* the reaction IrF6(g) + 7 AlI3(g) → IrAl(s) + 6 AlFI2(g) + 9/2 I2(g): RPBE//rev-vdW-DF2 (remark: this method missed its lab check, putting depositions too far uphill) electronic reaction energy -6.45 eV, reaction free energy with each gas at 1 bar (200 °C) -8.25 eV, reaction free energy with each gas at 1 bar (300 °C) -8.61 eV, reaction free energy with each gas at 1 bar (400 °C) -8.97 eV
* amorphous oxide with a metal composition of In:Ga:Zn = 3:2:1, In atom (neighbours O at 2.12, 2.14, 2.15 and 2.19 Å; nearest metal Zn at 3.10 Å; 2.06 Å from the defect) with the most spin in its sphere at an O vacancy (charge +1; the missing O was bonded to 3 In; nearest metals In at 2.1 Å, In at 2.2 Å, In at 2.3 Å, Ga at 3.0 Å and Ga at 3.4 Å): r2SCAN (remark: not checked against measurements; a learned potential made the glass; it may ionize in a larger cell; this method's Ga and In couplings were 30 to 70% too small in two measured radicals; the isotropic part lacks core polarization; this form is never the stable one in HSE06) isotropic ¹¹⁵In hyperfine coupling 2486 MHz, principal ¹¹⁵In hyperfine value (smallest in size) 2420 MHz, principal ¹¹⁵In hyperfine value (middle in size) 2423 MHz, principal ¹¹⁵In hyperfine value (largest in size) 2615 MHz
* amorphous TiO2 surface bearing 4.1 OH groups per nm², tricarbonyl(trimethylenemethane)ruthenium adsorbed on a full inhibitor layer of butylphosphonic acid (bound by BuPO3H2 + OH* → PC4H10O3* + H2O; 3.4 per nm²), 1.46 nm² cell: transition-state theory on optB88-vdW//r²SCAN+rVV10 (remark: not checked against measurements; one patch of a glass that a learned potential made; with estimated vibrations) Arrhenius activation energy of molecular desorption (250 °C) 0.84 eV, log10 of the rate constant of molecular desorption in s⁻¹ (150 °C) 7.6, log10 of the rate constant of molecular desorption in s⁻¹ (250 °C) 9.5, log10 of the rate constant of molecular desorption in s⁻¹ (350 °C) 10.8
* gas-phase ion-pair formation e⁻ + BH(NMe3) → BH⁻ + NMe3⁺ + e⁻: PBE0-D3(BJ)//ωB97X-D3(BJ) (remark: not checked against measurements; a ground state's spin is unsure) thermochemical threshold energy at 0 K 8.38 eV
* O adsorbed on clean Ru(10-10), coverage 26.2 nm⁻², removal of one surface atom as RuO4(g), 0.92 nm² cell: RPBE//r²SCAN+rVV10 (remark: not checked against measurements; a rebuilt layer, which a real surface needn't reach; an upper bound; its electronic state is in doubt; r2SCAN+rVV10's magnetism here may be an artefact) removal energy (at the easiest site found, with any ligands taken from the surface) 3.04 eV
* Sb_Se point defect in suspended monolayer 2H-WSe2: HSE06 (remark: such sites, shapes and spins missed their lab check) distance from the Sb atom to its nearest neighbour, W (charge +1) 2.79 Å, Bader charge of the Sb atom (charge +1) 0.14 e, net spin moment (charge 0) 1 μB, distance from the Sb atom to its nearest neighbour, W (charge 0) 2.75 Å, Bader charge of the Sb atom (charge 0) 0.06 e, net spin moment (charge -1) 0.0 μB
* amorphous Ga-Zn oxide (Ga:Zn = 5:1), Ga atom (bonded to 5 O; 3.11 Å from the defect) at interstitial H (charge -1; as a hydroxyl; nearest metals Ga at 2.3 Å, Zn at 2.8 Å, Ga at 3.0 Å, Ga at 3.1 Å and Ga at 3.1 Å): r2SCAN (remark: not checked against measurements; a learned potential made the glass; metals trap two of the electrons, and in HSE06 such forms are almost never as stable as charge +1; without the cell's charged background, about 0.2 eV higher per unit of positive charge; with the core hole its sign may differ) initial-state Ga 1s binding-energy shift (relative to its element's mean in the defect-free film) -0.15 eV, initial-state Ga 1s binding-energy shift (relative to the same atom without the defect) 0.00 eV
* trigonal silicon dioxide (SiO2) (P3121, #152), α-quartz structure, in hydrostatic tension: r2SCAN (remark: the structure may change to another form before the highest stress; on a k-mesh that may miss the band edges; past the peak, where the crystal may have given way) theoretical band gap (at 19% mean linear strain) 2.00 eV
* [WO2(OH)2(H2O)2](aq) + H3PO4(aq) = [WO2(H2PO4)(OH)(H2O)2](aq) + H2O, ligand, in any protonation state: phosphate: PBE0-D3(BJ)/SMD//B3LYP-D4 with 12 explicit outer waters (remark: not checked against measurements, and ωB97M-V/SMD's mean absolute error on binding constants is 1.8 log units) log10 of the equilibrium constant at 25 °C 0.8
* atomic chlorine on Pt(111), 2.1 Cl atoms/nm², most stable site: rev-vdW-DF2 height of Cl above the clean surface's top atoms 1.84 Å, distance from Cl to the nearest Pt 2.50 Å, Bader charge of Cl -0.27 e
* o-HfO2:Zr (Pca2₁, 75% of cations) with the dopants filling successive neighbouring cation planes stacked along [100], stress-free, Zr24Hf8O64 cell, uniform polarization reversal with oxygen crossing the cation planes, through Pbcm: PBEsol (remark: the same calculation in r2SCAN+rVV10 missed its lab check; real films switch at far lower fields) intrinsic coercive field from the path's steepest slope (forward) 15.2 MV/cm, intrinsic coercive field from the path's steepest slope (backward) 15.2 MV/cm
* Hf0.5Zr0.5O2 with the monoclinic P21/c structure and 12.5% cationic substitution by C, stress-free, one quasi-random Hf14Zr14C4O64 cell: PBEsol (remark: not checked against measurements) shortest edge of the pseudocubic cell 5.128 Å, middle edge of the pseudocubic cell 5.186 Å, longest edge of the pseudocubic cell 5.322 Å
* S replacing Si at the coincidence heterointerface of the tetragonal polymorph of MoSi2, (110) face, and the N-terminated (111) face of TiN, substituting for Si 1.8 Å from the interface plane, one solute atom per 0.71 nm², matched at 4:9 surface cells, rotated by 0.1°, TiN strained by 0.9% and 0.6%: r2SCAN (remark: not checked against measurements; an idealized interface, with no sites tried inside the TiN) segregation energy from a substitutional site in bulk MoSi2 (negative if bound) -0.80 eV
* wurtzite AlN co-doped with Zn (8.33% of cation sites) and Hf (8.33% of cation sites), (0001) film at +2% biaxial strain, one quasi-random Al40Zn4Hf4N48 cell: r2SCAN (remark: not checked against measurements) lattice constant a 3.229 Å, lattice constant c 4.941 Å
* hydroxylated monoclinic HfO2(001) with 7.6×10¹⁴ cm⁻² bridging OH groups, reaction O-Hf(C5H5)(NMe2)2* + H2O → O-Hf(C5H5)(NMe2)(OH)* + HNMe2 (co-reactant's ligand exchange; following O-H* + HfCp(NMe2)3 → O-Hf(C5H5)(NMe2)2* + HNMe2; the grafted Hf is bonded to two O and one OH of the surface), 1.06 nm² cell: r²SCAN+rVV10 length of the new Hf-O bond in the product 1.99 Å
* Si(100)-(2×1), with one Br on each dimer atom, one impact of a neutral 25 eV H atom, incident along the normal, aimed at a point 0.1 Å from the highest Si atom, on a line that passes 0.77 Å from Br 2.1 Å above the top and 0.10 Å from Si at the top, slab at 0 K, at the moment of the greatest force on the projectile: PBEsol on r²SCAN geometries (remark: not checked against measurements; one trajectory, not a mean) potential energy (relative to the slab at rest and the projectile far away) 16.65 eV